First-principles data

When Ir2CuGa (Fm-3m, No. 225) is calculated with r2SCAN, the crystallographic density D_x is 16.14 g/cm³, the nearest-neighbor distance averaged over all atoms is 2.586 Å, the a-axis lattice constant is 5.973 Å and the average distance from the Ga site to its 8 nearest neighbors is 2.586 Å.